Simulation summary

* OH-terminated amorphous HfO₂ (6.7 OH nm⁻²), reaction O-H* + Hf(NMe2)4 → O-Hf(NMe2)3* + HNMe2 (Hf(NMe2)4 = tetrakis(dimethylamido)hafnium) at a full inhibitor layer of trimethoxy(propyl)silane (bound by Si(nPr)(OMe)3 + H* → SiC5H13O2* + CH4O; 2.5 per nm²), less one molecule per cell,, 1.19 nm² cell: HSE06-D3(BJ)//r²SCAN+rVV10 (remark: not checked against measurements; one patch of a glass that a learned potential made) reaction energy with the products still adsorbed, referenced to the separated reactants -0.82 eV, overall reaction energy, separated reactants to separated products -0.36 eV
* ZnS (F-43m), intrinsic stacking fault on (111), under 2% tensile biaxial strain in the plane: HSE06 on r²SCAN geometries −eΔφ across the fault, going toward the cation face (φ = electrostatic potential) 0.055 eV
* WF₆ adsorbed on the (0001) face of β-Si₃N₄ carrying 6.0 × 10¹⁴ cm⁻² NH₂ and 6.0 × 10¹⁴ cm⁻² NH, coverage 0.67 per nm², intact: ωB97M-V//r²SCAN+rVV10 (remark: not checked against measurements) adsorption energy (negative if bound) -1.01 eV
* amorphous In-Ga-Zn oxide (In:Ga:Zn = 2:1:2), O atom (bonded to 2 In and 2 Zn; 2.45 Å from the defect) at an O vacancy holding one H (charge -1; as H on metal; the missing O was bonded to 3 In and 1 Ga; nearest metals Ga at 1.6 Å, In at 2.2 Å, In at 2.4 Å, In at 2.5 Å and Ga at 3.4 Å): r2SCAN (remark: not checked against measurements; a learned potential made the glass; the structure isn't a minimum in HSE06; it may ionize in a larger cell; metals trap two of the electrons, and in HSE06 such forms are almost never as stable as charge +1; without the cell's charged background, about 0.2 eV higher per unit of positive charge; with the core hole its sign may differ) O 1s BE shift (initial state only) vs. mean O BE of the defect-free film -0.46 eV, initial-state O 1s core-level binding energy shift relative to the same atom in the defect-free structure -0.26 eV
* substrate-free alpha-Al₂O₃ film (R3̄c corundum) with (011̄2) orientation and 8 layers of cations, indexed on a 4.8 × 4.8 × 13.0 Å cell, with 1 NH3 taken up on each face per 24 Å² cell: r²SCAN on r²SCAN+rVV10 geometries (remark: not checked against measurements) surface energy σ (mean of both faces, relative to the crystal and free NH3 at 0 K) 0.99 J m⁻², E − E(bulk R3̄c corundum + free NH₃) at 0 K 187.6 meV per cation, adsorption energy per NH₃ relative to the bare film (negative if favorable) -1.463 eV
* wurtzite Ga₀.₆₇Sc₀.₃₃N(0001) film sandwiched between two Pt(111) electrodes under short-circuit boundary conditions, 8 cation planes thick, ordered alloy with zigzag chains of the rarer cation, fcc Pt strained to fit the film, abrupt single-domain model, planes counted from the interface that the polarization points away from: r²SCAN+rVV10 (remark: not checked against measurements) average Bader charge of the cations in cation plane 7 1.70 e, average Bader charge of the cations in cation plane 8 1.59 e
* InGaZnO₄ (amorphous), O atom (of a hydroxyl; neighbours Ga at 1.96 Å (which has 5 O), Zn at 2.15 Å (5 O), In at 2.63 Å (4 O); H at 0.965 Å; 0.97 Å from the defect) at interstitial H (charge -1; as a hydroxyl; nearest metals Ga at 2.5 Å, Zn at 2.7 Å, In at 3.0 Å, In at 3.2 Å and Zn at 3.6 Å): r2SCAN (remark: such values missed their lab check; a learned potential made the glass; metals trap two of the electrons, and in HSE06 such forms are almost never as stable as charge +1; includes a lasting rearrangement of the glass) electric quadrupole coupling constant C_Q of the O-17 nucleus -7.53 MHz, quadrupole asymmetry parameter η 0.61
* adsorbate-free Ru (0001) facet, N atom (in C10H24N3W; bonded to 2 C and W) of reacted W(NtBu)2(NMe2)2 (split into C10H24N3W (on Ru) and C2H6N (on Ru)), coverage 0.63 per nm²: r²SCAN+rVV10 (remark: other products may be lower) d_min(N–C) 1.45 angstrom, largest bonded N–C distance 1.46 angstrom, N–W bond length 1.96 angstrom, height z (z = 0 at the top heavy atom of the adsorbate-free surface) 3.5 angstrom
* amorphous SiO2 with 4.1 OH per nm², BCl3 adsorbed, 1.45 nm² cell: HSE06-D3(BJ)//r²SCAN+rVV10 (remark: not checked against measurements; one patch of a glass that a learned potential made; the slab has a lower form) adsorption energy of the intact molecule, negative when bound -0.87 eV
* HfZrO4 (Pc), Pt on Hf's site, net spin 1 μB at charge -1 and 0 μB at charge -2, in a metastable form at charge -1: DD-r²SCAN trap level Et − Ev (−/2−) 2.44 eV, trap depth Ec − Et (−/2−) 3.89 eV
* molybdenum (Mo) (Im3̄m), freestanding 1.12-nm-thick (110)-oriented thin film, 5 atomic layers, with 7.1 N atoms/nm² adsorbed in an ordered layer on the top face, 300 K, current along [1-1-1]: RPBE on rescaled r²SCAN geometries (remark: not checked against measurements) conductance per unit width in the ballistic limit (Fermi energy shifted by -0.2 eV) 14.5 G₀/nm, conductance per unit width in the ballistic limit (Fermi energy shifted by -0.1 eV) 14.7 G₀/nm, conductance per unit width in the ballistic limit (Fermi energy shifted by +0.1 eV) 13.0 G₀/nm, conductance per unit width in the ballistic limit (Fermi energy shifted by +0.2 eV) 14.1 G₀/nm
* alpha-quartz germanium dioxide, Zn_Ge defect: HSE06 (remark: the host's gap may be too narrow) trap level Et − Ev (−/2−) 3.00 eV, trap depth Ec − Et (−/2−) 2.85 eV
* aqueous ligand substitution [VO(OH)₃] + C₂H₅NO₂ → [VO₂(C₂H₄NO₂)(H₂O)] + H₂O, ligand, in any protonation state: glycinate: ωB97M-V/SMD//B3LYP-D4 with 12 explicit outer waters (remark: not checked against measurements, and ωB97M-V/SMD's mean absolute error on binding constants is 1.8 log units) log K at 25 °C 1.9, ΔrG° at 25 °C -11.1 kJ/mol
* the reaction Co(tmeda)(CH3)Cl* → Co(tmeda)Cl* + CH3* on Al/Co-terminated CoAl(110), tmeda: tetramethylethylenediamine: optB88-vdW//rev-vdW-DF2 (remark: the same calculation in rev-vdW-DF2 missed its lab check) transition-state energy relative to the adsorbed reactant 0.04 eV
* Si–N bond cleavage by F⁻ in the silicon nitride cluster model Si(OH)₃-NH₂ in aqueous solution, 2 further explicit waters, etchant at 1 mol/L, associative path: LC-ωPBE-D3(BJ)/SMD//B3LYP-D4 (remark: this method missed its lab check) ΔG(separated reactants → reactant complex) at 25 °C 8.3 kJ/mol, relative Gibbs energy of TS1 (Si-F formation, 25 °C, separated reactants taken as zero) 41.6 kJ/mol, ΔG for forming the first intermediate, an adduct, from the separate reactants at 25 °C 24.5 kJ/mol, relative Gibbs energy of TS2 (hydrogen transfer, 25 °C, separated reactants as zero) 37.3 kJ/mol, G(INT2, adduct) − G(separated reactants) at 25 °C 25.5 kJ/mol, free energy of adduct intermediate IM3 with respect to the isolated reactants at 25 °C 11.4 kJ/mol
* rhombohedral lithium niobate (R3c), As_O defect: HSE06 nearest-neighbor As-O distance (charge state +3) 1.84 angstrom, As displacement from the ideal lattice site, charge state +3 1.34 angstrom, nearest-neighbor As-O distance (charge state +1) 1.91 angstrom, As displacement from the ideal lattice site, charge state +1 0.74 angstrom, nearest-neighbor As-Li distance (charge state -1) 2.34 angstrom, As displacement from the ideal lattice site, charge state -1 0.60 angstrom
* clean MgO(100) slab, C atom (bonded to 3 H and C; one of 4 alike) of intact adsorbed Zr(NEtMe)4, coverage 0.71 per nm²: HSE06 ΔSCF on r²SCAN+rVV10 geometries (remark: not checked against measurements) core-level C 1s binding-energy shift (relative to C bonded to 3 H and C in gaseous Zr(NEtMe)4) -0.83 eV
* polar Pca2₁ phase of HfO₂ with 3.12 cat.% Ba and compensating vacancies on 1.56% of O sites, clamped to the polar phase's (001) plane at +1% biaxial strain, in its own lowest orientation, one quasi-random Hf31BaO63 cell: r2SCAN (remark: not checked against measurements) relative energy with respect to the ferroelectric Pca2_1 film -5.6 meV per formula unit
* Si–Ge bond cleavage in Si(GeH₃)F₂-GeH₃ (a cluster model of SiGe) by HF₂⁻ in aqueous solution, 3 further explicit waters, etchant at 1 mol/L, an alternative to the lowest path found, associative path: LC-ωPBE-D3(BJ)/SMD//B3LYP-D4 (remark: this method missed its lab check; ωB97M-V's barriers for Ge and SiGe are far above those from measured etch rates) Δ‡G at 25 °C (greatest increase from the reactants or any preceding local minimum) 62.6 kJ/mol
* neutral Mo atom interacting with a neutral Ag atom in vacuum, lowest electronic state found, spin-unrestricted: scalar-relativistic r²SCAN net number of unpaired electrons at 2.2 Å 5, net number of unpaired electrons at 2.4 Å 5
* gas-phase ion-pair dissociation e⁻ + ZrCl(NH₂)₃ → Zr(NH₂)₃⁺ + Cl⁻ + e⁻: PBE0-D3(BJ)//ωB97X-D3(BJ) (remark: not checked against measurements) thermodynamic energy threshold E_thr at 0 K 7.37 eV
* bare bixbyite In2O3(111), etch step HF(g) → F (on 2 In) + H (on 1 O) (HF splitting its H-F bond, starting over In and O), 1.78 nm² cell: RPBE//r²SCAN+rVV10 (remark: not checked against measurements) energy change on forming the product from the separated reactants -1.47 eV
* intralayer Se interstitial in free-standing monolayer InSe: HSE06 (remark: not checked against measurements) binding energy of the free neutral atom to the sheet (positive if bound) 2.30 eV
* gaseous XeF3, name: xenon trifluoride: binary-encounter-Bethe (BEB) theory on Hartree-Fock orbitals with an ωB97M-V threshold (remark: not checked against measurements; its ionization threshold is unsure) maximum of the total ionization cross section σ_ion(E) for electron collisions 6.78 Å², electron energy at the ionization cross section maximum 104 eV
* a 5-layer stack of WSe2 in AbA BcB CaC BcB AbA stacking, sites lettered from the bottom, anions in capitals: HSE06 on r²SCAN+rVV10 geometries (remark: not checked against measurements) valence-band maximum (VBM) at Γ vs. vacuum above the slab -5.179 eV, fraction of the VBM state localized on layer 1 from the bottom 4 %, fraction of the VBM state localized on layer 2 from the bottom 24 %, fraction of the VBM state localized on layer 3 from the bottom 43 %, fraction of the VBM state localized on layer 4 from the bottom 24 %, fraction of the VBM state localized on layer 5 from the bottom 4 %
* Cu₂O(100) model of the Cu native oxide, with 5.6 bridging OH sites per nm², tetrakis(dimethylamido)hafnium adsorbed on a full inhibitor layer of ethanol (bound by EtOH + OH* → C2H5O* + H2O; 5.6 per nm²), less one molecule per cell,, 1.43 nm² cell, gas at 10 Pa: transition-state theory on rev-vdW-DF2//r²SCAN+rVV10 (remark: not checked against measurements; with estimated vibrations) log10(equilibrium coverage) of the molecularly adsorbed species at 250 °C, as a fraction of sites and with reactions neglected -10.7
* gas-phase conversion of TiI₄ to Ti(NH₂NH)I₃ via protonolysis by N₂H₄ with release of HI: ωB97M-V//ωB97X-D3(BJ) Eckart tunneling correction factor for the highest transition state at 100 °C 1, Eckart tunneling correction factor for the highest transition state at 200 °C 1, Eckart tunneling correction factor for the highest transition state at 300 °C 1, Eckart tunneling correction factor for the highest transition state at 400 °C 1
* gas-phase reaction ZrEt4 → ZrHEt3 + C2H4: ωB97M(2)//PBE0-D3(BJ) (remark: not checked against measurements) molar enthalpy of reaction, Δ_rH_m, at 298 K 115.9 kJ/mol
* SiC (4H polytype, (0001) surface, each top Si singly H-terminated), etch step (*C)3SiH + CF3(g) → (*C)3Si• + CHF3(g) (CF3• taking H), 0.98 nm² cell: HSE06-D3(BJ)//r²SCAN+rVV10 with a ωB97M-V cluster correction (remark: r2SCAN+rVV10 missed its lab check on barriers; on the hexagonally stacked one of this polytype's two terraces; semilocal DFT tends to lower or remove radicals' barriers) activation energy Ea with respect to the adsorbed reactant state 0.24 eV, energy of the transition state with respect to the infinitely separated reactants 0.09 eV, backward barrier from the surface-bound products 0.87 eV, overall Ea (max. rise from any state to a later one, incl. desorption) 0.24 eV
* O_i defect in amorphous In-Ga oxide, cation ratio In:Ga = 1:5, at a site where it rests at charge 0 as a peroxide ion, with O bonded to Ga at 1.88 Å, In at 2.13 Å, and O bonded to Ga at 1.96 Å, Ga at 1.98 Å, Fermi level at the conduction band minimum, against ½O2: DD-PBE0 (remark: a learned potential made the glass; not checked against measurements, and a related check on crystals missed; one site in one model) E_f (q = 0) 0.95 eV, E_f (q = -2) -2.64 eV
* reaction Rh(C2H4)2Cp(g) + 10 O2(g) → Rh(s) + 9 CO2(g) + 9/2 H2(g) + 2 H2O(g): RPBE//rev-vdW-DF2 (remark: this method missed its lab check, putting depositions too far uphill) reaction energy without zero-point or thermal corrections -40.40 eV, free energy change of the reaction at 200 °C, 1 bar of each gas -43.20 eV, free energy change of the reaction at 300 °C, 1 bar of each gas -43.68 eV, free energy change of the reaction at 400 °C, 1 bar of each gas -44.18 eV
* Si(100)-(2×1), with one H on each dimer atom, surface Si atom (bonded to 3 Si, and to Zr of the adsorbate; level with the adsorbate-free surface's top heavy atom) beside the adsorbed product of the step Si-H* + ZrCl4 → Si-ZrCl3* + HCl, coverage 0.85 per nm²: r²SCAN on r²SCAN+rVV10 geometries (remark: the product may have lower forms) Bader charge on Si in the ground state -0.31 e, final-state partial charge on Si from Bader analysis, including the charge of the core hole -1.41 e